DFT results

CaFeGaO4 [No. 63], absolute temperature 300 K | r²SCAN+U | frequency at 50% cumulative lattice thermal conductivity 89 cm⁻¹ | frequency at 90% cumulative lattice thermal conductivity 221 cm⁻¹
B19 MoIr [Pmma], at 300 K | r2SCAN | frequency at 50% cumulative lattice thermal conductivity 123 cm⁻¹ | frequency at 90% cumulative lattice thermal conductivity 172 cm⁻¹
CuSnSbS4 [No. 74], absolute temperature 300 K | r2SCAN | frequency at 50% cumulative lattice thermal conductivity 32 cm⁻¹ | frequency at 90% cumulative lattice thermal conductivity 106 cm⁻¹
La3BeSbS7 [P63], at 600 K | r2SCAN | frequency at 50% cumulative lattice thermal conductivity 33 cm⁻¹ | frequency at 90% cumulative lattice thermal conductivity 94 cm⁻¹